Simulation summary

## orthorhombic TiMoN (F222)
optB86b-vdW results
remark: doubtful: it includes the strain energy of another functional's geometry
energy relative to the Imma order: 8.412 meV/atom

## MgSnO2 (Pmm2)
PET-MAD-S 1.6 (machine-learned potential) results
energy relative to the Imma order: 7.558 meV/atom